Computed values

At the DFT (PBEsol) level, Ge3Rh5 (Cmmm) shows a θ_D^el of 402.8 K.
At the DFT (PBEsol) level, InNTi3 (Cmmm) shows a θ_D^el of 446.7 K.
At the DFT (PBEsol) level, K2ScH5 (P4/mmm) shows a θ_D^el of 314.6 K.
According to DFT (PBEsol), N3WY (P2_1/m) has a θ_D^el of 331.1 K.